Calculated properties

Within HSE06 hybrid DFT, orthorhombic Hg1 S3 Te2 Zn4 (space group Imm2, #44) is found to have a formation enthalpy of -0.66 eV/atom.
tetragonal Pt1 Ti1 Zr1 (space group I4mm, #107) was studied in HSE06 hybrid DFT (remark: doubtful: it includes the strain energy of another functional's geometry), where its formation enthalpy equals -0.76 eV/atom.
Within r2SCAN+D3(BJ), cubic Al1 F6 La1 (space group Fm-3m, #225) is found to have a formation enthalpy of -4.10 eV/atom.
Within RPA@r2SCAN, rhombohedral Ge1 O6 Ti1 Zn2 (space group R3, #146) is found to have a formation enthalpy of -2.19 eV/atom.
Within DFT (PBEsol), SrHfO3 (space group R-3c) is found to have a formation enthalpy of -3.42 eV/atom. In the lab, SrHfO3 (monoclinic) shows a formation enthalpy of -1783.6 kJ/mol, or -3.6972 eV/atom (298 K).
Within SevenNet-l3i5 (machine-learned potential), cubic Ba2 O6 Sb1 Sc1 (space group Fm-3m, #225) is found to have a formation enthalpy of -2.67 eV/atom.
Within r2SCAN meta-GGA, hexagonal C2 S1 Ti4 Zn1 (space group P-6m2, #187) is found to have a formation enthalpy of -1.05 eV/atom.
trigonal Cd3 Hg5 S6 Se2 (space group P3m1, #156) was studied in r2SCAN+rVV10+SOC, where its formation enthalpy equals -0.46 eV/atom.
rhombohedral Al3 Co1 Ta2 (space group R-3m, #166) was studied in r2SCAN+rVV10, where its formation enthalpy equals -0.41 eV/atom.
Within r2SCAN meta-GGA, monoclinic Cd1 Hg2 Mg1 Se1 Te3 (space group Cm, #8) is found to have a formation enthalpy of -0.52 eV/atom.
monoclinic Ga2 In1 P3 (space group Cc, #9) was studied in r2SCAN+D3(BJ)-ATM (remark: doubtful: it includes the strain energy of another functional's geometry), where its formation enthalpy equals -0.46 eV/atom.
Within HSE06 hybrid DFT, orthorhombic Al2 Ir2 Nb3 Ni1 Zn1 (space group Amm2, #38) is found to have a formation enthalpy of -0.62 eV/atom.
Within DFT (PBEsol), LaTlO3 (space group P63/mmc) is found to have a formation enthalpy of -2.12 eV/atom.
orthorhombic In1 K1 O2 (space group Pna21, #33) was studied in r2SCAN+rVV10, where its formation enthalpy equals -1.74 eV/atom.
rhombohedral Al1 Bi1 O3 (space group R-3, #148) was studied in DFT-LDA (remark: doubtful: it relaxed to a cell whose proportions differ from the given one's by over 8%), where its formation enthalpy equals -2.39 eV/atom.
orthorhombic Al3 Nb1 Ta2 Ti3 W3 (space group Imm2, #44) was studied in SevenNet-0 (machine-learned potential), where its formation enthalpy equals -0.25 eV/atom.
monoclinic S4 Se2 Sn1 Ta2 (space group C2/m, #12) was studied in r2SCAN+D3(BJ), where its formation enthalpy equals -0.88 eV/atom.
Within mBEEF, tetragonal Al2 Mo1 Zn1 (space group I-4m2, #119) is found to have a formation enthalpy of -0.31 eV/atom.
rhombohedral As4 Hg1 In4 S1 (space group R3m, #160) was studied in MACE-MPA-0 (machine-learned potential), where its formation enthalpy equals -0.23 eV/atom.
orthorhombic Nb1 Ta1 V1 (space group Imma, #74) was studied in WC (remark: doubtful: it includes the strain energy of another functional's geometry), where its formation enthalpy equals 0.09 eV/atom.
tetragonal Cd2 Cu1 Ga1 Te4 (space group I-42m, #121) was studied in SCAN+rVV10, where its formation enthalpy equals -0.33 eV/atom.
Within DFT-LDA, trigonal Ba1 Mg1 O8 Si2 Sr2 (space group P-3m1, #164) is found to have a formation enthalpy of -3.47 eV/atom.
Within DFT (PBEsol), tetragonal Al1 Rh2 Ta1 (space group I4/mmm, #139) is found to have a formation enthalpy of -0.76 eV/atom.
YWO4 (space group Cmmm) was studied in DFT (PBEsol), where its formation enthalpy equals -2.66 eV/atom.